First-principles data

formula	space group	system	functional	remark	result
amorphous InGaZnO4 (cooled at 3 K/ps)	-	O atom (bonded to 3 Ga; to 2 Ga and 1 Zn without the defect; 1.46 Å from the defect) at an O vacancy (charge +2; the missing O was bonded to 3 Ga; nearest metals Ga at 1.6 Å, Ga at 2.1 Å, Ga at 2.7 Å, Ga at 2.7 Å and In at 3.2 Å)	LAK on r2SCAN geometries	such values missed their lab check; a learned potential made the glass; includes a lasting rearrangement of the glass	C_Q(¹⁷O) 4.98 MHz
one C atom on a free-standing h-BN sheet, one layer thick, with a Stone–Wales bond-rotation defect	-	defect relaxes to a structure with nonequivalent sides, one referred to as upper, at the TS for threading through	HSE06-D3(BJ) on r2SCAN+rVV10 geometries	bonds of the sheet break open; the atom heals the defect	total magnetic moment μ$_{tot}$ (spin contribution) 2 μ_B; size of the largest atomic magnetic moment antiparallel to the main moment, integrated over its PAW sphere 0.39 μ_B; largest on-site moment in the PAW sphere, magnitude 0.79 μ_B; computed E$_{LUMO}$ − E$_{HOMO}$ at Γ (72 sheet atoms per periodic cell) 1.80 eV
CCCHCO(ads) → CCHCC(ads) + O(ads) on the Ir(100) surface	-	-	RPBE//rev-vdW-DF2	not checked against measurements	surface reaction energy ΔE, each adsorbate in its own cell 0.51 eV
surface-hydroxylated (0001) α-Al$_{2}$O$_{3}$ (areal density of bridging OH = 15.3 nm⁻²)	-	V atom (in Cl2OV; bonded to O and 2 Cl, and to 3 O of the surface) of the adsorbed product of the step O-H* + VOCl3 → O-VOCl2* + HCl, coverage 0.73 × 10¹⁴ cm⁻²	r2SCAN ΔSCF on r2SCAN+rVV10 geometries	not checked against measurements; the product may have lower forms; less sure, as electrons probably drifted into a level that the hole pulls down; less sure for a transition metal in a compound	ΔBE(V 2p3/2) vs. V bonded to O and 3 Cl in VOCl$_{3}$(g) -3.31 eV; final-state part of the V 2p3/2 XPS binding-energy shift relative to V bonded to O and 3 Cl in isolated VOCl$_{3}$ -1.57 eV
hydroxylated (001) surface of monoclinic HfO$_{2}$, with 7.6 bridging OH per square nanometre	-	ordered monolayer of the aminosilane C8H21NSi (O-H* + R-SiMe2(NMe2) → O-SiMe2R* + HNMe2, R = butyl), surface density 2.53 molecules per nm², 2 in each cell	r2SCAN+rVV10 on rev-vdW-DF2 geometries	this kind of calculation missed its lab check; such changes were mostly too negative	vacuum level shift ΔE$_{vac}$ on coating, excluding band bending -0.30 eV
periodic (110) heterostructure of alternating SrTiO$_{3}$ and SrHfO$_{3}$ perovskite layers	-	layer thicknesses of 1 and 3 cation planes, no external stress, P21 phase, pseudocubic a ≤ b	r2SCAN+rVV10	not checked against measurements; omits the quantum motion that keeps real SrTiO3 non-polar	mean Ti polar displacement along the a axis 0.000 Å; average polar shift of Ti in the b direction 0.000 Å; average c-axis polar displacement of titanium atoms 0.160 Å
Al(Me-amd)(CH3)2 adsorbed on Al/Cu-terminated η2-CuAl(001) (axes b < c < a)	-	Me-amd: N,N'-dimethylacetamidinate	rev-vdW-DF2	this method missed its lab check on binding energies	harmonic-oscillator adsorption free energy at 10 Pa, 200 °C -0.22 eV; harmonic-oscillator adsorption free energy at 10 Pa, 300 °C 0.14 eV; harmonic-oscillator adsorption free energy at 10 Pa, 400 °C 0.48 eV
cubic Y$_{2}$O$_{3}$	-	Si replacing Y ($\mathrm{Si_{Y}}$), charge +2, C1 but nearly C2 symmetry, local vibrational mode: the 4th highest of 4, mostly of atoms other than the defect's Si	DFT (r2SCAN)	its lab check passed, but had no case like this	Δω$_{harm}$ (²⁸Si→³⁰Si at defect Si) -2.6 cm-1
Ti adatom on Nb(110)	-	-	RPBE	the same calculation in r2SCAN+rVV10 missed its lab check on metal adatoms; functionals disagree on its spin	adsorption energy referenced to the isolated gas-phase atom (negative if bound) -4.086 eV
β-Si$_{3}$N$_{4}$(0001) surface with 6.0 NH$_{2}$ and 6.0 NH groups per nm²	-	surface N atom (bonded to Si, and to W of the adsorbate; accepting an H bond from N; level with the adsorbate-free surface's top heavy atom) beside the adsorbed product of the step N-WCl4* + N2H4 → N-WCl3(NHNH2)* + HCl (earlier: WCl5 binds at N-H and loses Cl as HCl), coverage 0.67 × 10¹⁴ cm⁻²	r2SCAN+rVV10	the product may have lower forms	internuclear distance of the nitrogen-silicon bond 1.73 Å; length of the N-W bond to the adsorbed species 1.78 Å; H···A distance as acceptor A in N–H···A 1.76 Å
amorphous Ga-Zn oxide (Ga:Zn = 1:1)	-	Zn atom (bonded to 4 O at 1.88 to 2.07 Å), defect-free, quenched sample 3	HSE06 on r2SCAN geometries	such values missed their lab check; a learned potential made the glass	nuclear quadrupole coupling constant C_Q of ⁶⁷Zn 24.4 MHz
Ga vacancy near the interface of SiO$_{2}$ on the polar faces of Al$_{0.25}$Ga$_{0.75}$N	-	1.2 Å into the Al0.25Ga0.75N from interface 2, the N face, (000-1), of Al0.25Ga0.75N against SiO2, at a site bonded to 4 N, Fermi level at the VBM of Al0.25Ga0.75N, against α-Ga	hybrid DFT (HSE06)	one site in one model; the defect moves or rebonds away from this site; a hybrid's energy for a metal is a doubtful reference; not checked against measurements	E$_{form}$(q = -1) 8.01 eV; E$_{form}$(q = -2) 9.89 eV
4H-SiC	P63mc	As on Si's site next to Cl on C's site, 4H polytype, charge -1, spin 1/2, on the hexagonal site of C and the hexagonal site of Si, about C1 symmetry, nucleus: Si with 3 C at 1.83 to 1.84 Å and 1 Cl at 2.40 Å, with the most spin	r2SCAN on HSE06 geometries	the isotropic part lacks core polarization	isotropic ²⁹Si hyperfine parameter A$_{iso}$ -99.1 MHz; anisotropic HF interaction constant b for ²⁹Si (defined by A∥ = a + 2b) -37.8 MHz
antimonselite (Sb$_{2}$Se$_{3}$)	-	Cl interstitial ($\mathrm{Cl_{i}}$), atoms exchanged with reservoirs of the pure elements	hybrid DFT (HSE06)	a lower state may be missing; not checked against measurements	formation energy (charge -1, Fermi level at VBM) 1.04 eV
Sc1 Si1	Cmcm, No. 63	pair made of the C interstitial and the Sc vacancy ($\mathrm{C_{i}}$–$\mathrm{V_{Sc}}$), in a hole beside the vacant site	PBEsol + defect scattering theory	not checked against measurements; probably only metastable against splitting into two defects	Tr(Δρ$_{0}$)/(3c) (c → 0) 63.8 μΩ cm per at.%
Ga1 N1	-	pair made of Be replacing Ga and Mg replacing Ga ($\mathrm{Be_{Ga}}$–$\mathrm{Mg_{Ga}}$), charge -1, spin 1/2, about C1 symmetry, nucleus: Be with 4 N at 1.79 to 1.83 Å, part of the defect, 1.83 Å from the atom with the most spin	hybrid DFT (HSE06)	-	l = 1 component of the spin population in the atom's PAW sphere -0.003 electrons
Rh1 Si1	Pnma, No. 62	vacancy-mediated Pd diffusion, Si-site species + V_Si pair, cell setting with b < a < c	DFT (r2SCAN)	-	Bader charge of Pd in the lowest-energy configuration -0.29 e; μ(Pd) in the lowest-energy state 0 μ_B; ΔV$_{rel}$ (ground state) 1.2 Å³; shortest Pd–Si interatomic distance in the most stable configuration 2.41 Å; shortest Pd–Rh interatomic distance in the most stable configuration 2.54 Å
amorphous In-Ga-Zn oxide (In:Ga:Zn = 1:3:2)	-	O atom (bonded to 2 In and 1 Ga; to 1 In and 2 Ga without the defect; 2.47 Å from the defect) at interstitial H (charge -1; as H on metal; nearest metals In at 1.8 Å, In at 2.3 Å, Ga at 2.4 Å, Ga at 2.7 Å and Ga at 3.1 Å)	HSE06 on r2SCAN geometries	such values missed their lab check; a learned potential made the glass; usually not the lowest form at this charge; includes a lasting rearrangement of the glass	C_Q(¹⁷O) 4.94 MHz
zinc blende BP	-	Mn replacing B ($\mathrm{Mn_{B}}$), atoms exchanged with reservoirs of the pure elements	rev-vdW-DF2 with HSE06 band edges	not checked against measurements	E$_{form}$ (E$_{F}$ at midgap) 2.67 eV; most stable charge state with the Fermi level at midgap 0.00 e
(100) facet of LiF	-	ligand transfer F* + SiFCl3 → Cl* + SiF2Cl2, which hands Cl to a top Li atom (originally bonded to 5 F), cell area 1.18 nm²	r2SCAN+rVV10	this method missed its lab check on barriers; a lower path may exist; the saddle may be that of another motion	forward activation barrier starting from the adsorbed reactant 0.85 eV; TS energy relative to separated reactants 0.42 eV; reverse activation energy from the adsorbed products 0.99 eV; overall barrier including desorption (largest rise from any state to a later one) 0.85 eV
2H-MoSe2 (P63/mmc) with F on 2.08% of the Se sites (6.7×10²⁰ cm⁻³)	-	bulk layered crystal, periodic array of neutral dopants, at the undoped r2SCAN+rVV10 lattice, site symmetry m, no spin-orbit coupling	TASK on r2SCAN+rVV10 geometries	not checked against measurements; another form is close in energy, and other methods may prefer it	computed average majority-spin in-gap impurity band energy relative to the VBM 0.39 eV; computed lower edge of the majority-spin in-gap impurity band relative to the VBM 0.36 eV; computed in-gap IB maximum, E$_{max}$ − E$_{v}$ (majority spin) 0.41 eV; occupancy of the majority-spin in-gap impurity band 100 %; weight of the majority-spin in-gap impurity states on the F site 5 %; fraction of the majority-spin in-gap impurity band localized on the nearest neighbors of F 63 %
the reaction SiH2SiH2* → 2 SiH2* on Si-terminated Mo3Si(110) precovered with 5.9 O per nm²	-	1.35 nm² cell	RPBE//rev-vdW-DF2	the layer rearranges into a higher form than its reference, and a lower one may exist; the saddle has no imaginary mode on a rigid slab	reverse activation barrier from the separately adsorbed products 0.54 eV
Al1 Os1	Pm$\bar{3}$m, No. 221	vacancy-mediated Cd diffusion, replacing osmium, with an osmium-site vacancy as its partner	RPBE on r2SCAN geometries	not checked against measurements	solute–vacancy binding energy (positive = attractive) 0.28 eV
Al(CH3)2 adsorbed on Al-terminated γ-TiAl(110) precovered with 4.4 N(CH3)2 per nm²	-	A = 1.37 nm²	RPBE//rev-vdW-DF2	the same calculation in rev-vdW-DF2 missed its lab check on clean surfaces; the layer rearranges into a higher form than its reference, and a lower one may exist; an adsorbed state may be short-lived	coverage-induced change in adsorption energy from the clean surface (positive if weaker) 0.99 eV
heavily doped GaAs (F-43m) with 1.56% substitution of Ga by Zr ([Zr] = 3.4×10²⁰ cm⁻³)	-	without spin-orbit coupling, periodic arrangement of neutral dopant atoms, undoped bulk r2SCAN cell dimensions	TASK on r2SCAN geometries	the same calculation in HSE06 missed its lab check	computed change in the gap between the host-like VBM and CBM on doping 0.065 eV
Al3 Ni2	P$\bar{3}$m1, No. 164	$\mathrm{F_{i}}$ migration	PBEsol on rescaled r2SCAN geometries	not checked against measurements; the barrier within one plane is at rougher settings; one hop wasn't confirmed by a DFT saddle, so a barrier may be higher; reaching this path from the most stable site may cost more	energy barrier to diffusion parallel to the (001) plane uncorrected for zero-point vibrations 0.91 eV; E$_{m}$ in the (001) plane (incl. r2SCAN ZPE) 0.87 eV
bare Al(111)	-	ordered monolayer of the phosphonic acid C10H6F17O3P (R-PO(OH)2 → RPO3* + H2, R = 1H,1H,2H,2H-perfluorodecyl)	r2SCAN+rVV10 on rev-vdW-DF2 geometries	this kind of calculation missed its lab check	packing density with the lowest energy per molecule among 2.42, 2.9 and 3.63 3.63 molecules/nm²
gaseous BMe3(AsH3)	-	name: (arsine)trimethylboron	binary-encounter-Bethe (BEB) theory on Hartree-Fock orbitals with an ωB97M-V threshold	this method missed its lab check	σ$_{max}$ (total electron-impact ionization) 15.9 Å²
pristine Pt(111)	-	ordered monolayer of the thiol C12H23F3S (R-SH → RS* + ½ H2, R = 12,12,12-trifluorododecyl), surface density 3.75 molecules per nm², 1 in each cell	BEEF-vdW on rev-vdW-DF2 geometries	not checked against measurements	SAM formation energy per molecule vs the unfunctionalized surface and gas-phase precursor (negative if exothermic) -2.01 eV; work function of the surface without the monolayer 5.91 eV
amorphous In-Zn-O with In:Zn = 1:2	-	Zn atom (bonded to 4 O; 3.51 Å from the defect) at an O vacancy with one H 2.4 Å away (charge -1; as H on metal; the missing O was bonded to 2 In and 2 Zn; the metals nearest to the vacant site are In at 1.8 Å, Zn at 2.2 Å, In at 2.4 Å, Zn at 2.4 Å and Zn at 3.5 Å)	DFT (r2SCAN)	such values missed their lab check; a learned potential made the glass; it may ionize in a larger cell; metals trap two of the electrons, and in HSE06 such forms are almost never as stable as charge +1	nuclear quadrupole coupling constant C_Q of ⁶⁷Zn -15.5 MHz; electric field gradient asymmetry parameter 0.47
ordered Hf$_{0.5}$Zr$_{0.5}$O$_{2}$	Pc, No. 7	pair made of F replacing O and Ga replacing Hf ($\mathrm{F_{O}}$–$\mathrm{Ga_{Hf}}$), polar orthorhombic phase, Hf and Zr in alternate (001) planes, charge +1, spin 1/2, on the O site with 2 Hf and 1 Zr at a mean 2.11 Å, about C1 symmetry, nucleus: Ga with 5 O at 1.89 to 2.05 Å, part of the defect, 2.02 Å from the atom with the most spin	r2SCAN on HSE06 geometries	a lower, rearranged state exists	⁶⁹Ga quadrupole coupling constant -14.9 MHz; Voronoi atomic spin population ρ -0.009 electrons
oxygen interstitial defect in a-In-Zn-O, In/Zn = 1/3	-	site hosting a peroxo group at defect charge 0, one O having Zn neighbors at 1.98 and 2.00 Å, its partner Zn at 1.99 Å and In at 2.14 Å	DFT (r2SCAN)	a learned potential made the glass; not checked against measurements, and a related check on crystals missed; a single hole may be bound too weakly; one site in one model; includes a lasting rearrangement of the glass	E$_{CBM}$ - E(0/−) 0.22 eV; E$_{CBM}$ - E(−/2−) 0.67 eV; E(0/−) - E$_{VBM}$ 0.79 eV; E(−/2−) - E$_{VBM}$ 0.35 eV